Computed values

Compound, Space group, System, Functional, Lowest zone-centre optic mode frequency (negative when imaginary) [cm^-1]
GeS₂ (germanium disulfide), Fdd2, uniaxial strain ε = +0.8% along [010], PET-OMAD-S (machine-learned potential), 38.98
Li₂InCl₃, Immm, -, r2SCAN, -31.46